{"compound": "Zr2Bi", "space_group": "C2/m, monoclinic", "method": "r²SCAN", "avg. Im ε_inter for λ from 800 to 2500 nm": 24}
{"compound": "AgGa8Al6", "space_group": "P-3, trigonal", "method": "r²SCAN", "zz component of the Ag electric-field-gradient tensor in its principal axis system [×10²¹ V/m²]": 4.87, "η of the EFG at Ag": 0.00, "zz component of the Al electric-field-gradient tensor in its principal axis system [×10²¹ V/m²]": -1.07, "η of the EFG at Al": 0.11, "Al quadrupolar coupling constant C_Q (absolute value) [MHz]": 3.78, "highest NQR transition frequency for Al [MHz]": 1.13}
{"compound": "VFeAl", "space_group": "I4mm", "method": "r²SCAN", "plasma frequency ω_p [eV]": 4.13, "v_F,rms [×10⁵ m/s]": 3.41, "λ × ρ_0 [×10⁻¹⁶ Ω m²]": 10.6, "ω_p,min [eV]": 3.96, "highest plasma frequency ω_p in any direction [eV]": 4.22, "ρ_0λ along the best axis [×10⁻¹⁶ Ω m²]": 9.85}
{"compound": "HfZrZn17", "space_group": "R3m, rhombohedral", "method": "r²SCAN", "shear modulus [GPa]": 69.2, "Young's modulus [GPa]": 172, "transverse contraction ratio": 0.24, "mass density [g/cm³]": 8.25, "bulk modulus [GPa]": 112, "universal anisotropic index": 0.02}
{"compound": "Ca5Ag4Ga", "space_group": "P4/mmm, tetragonal", "method": "r²SCAN", "Im ε_inter at ħω = 3 eV": 5.0, "Im ε_inter at ħω = 5 eV": 3.4}
{"compound": "Na2PbMnCl6", "space_group": "R3, rhombohedral", "method": "r²SCAN+U+rVV10", "average volume of sodium atoms by Bader partitioning [Å³]": 9.1, "average volume of lead atoms by Bader partitioning [Å³]": 24.3, "average volume of manganese atoms by Bader partitioning [Å³]": 11.6, "average volume of chlorine atoms by Bader partitioning [Å³]": 32.7}
{"compound": "La2RuPt3Ga4", "space_group": "P-4m2, tetragonal", "method": "r²SCAN", "DOS at E_F [per eV per atom]": 0.48}
{"compound": "Ag2CdSiSe2S2", "space_group": "C2, monoclinic", "method": "r²SCAN", "zz component of the Ag electric-field-gradient tensor in its principal axis system [×10²¹ V/m²]": -5.61, "η of the EFG at Ag": 0.18, "zz component of the Cd electric-field-gradient tensor in its principal axis system [×10²¹ V/m²]": 8.59, "η of the EFG at Cd": 0.03, "zz component of the Si electric-field-gradient tensor in its principal axis system [×10²¹ V/m²]": -0.50, "η of the EFG at Si": 0.78}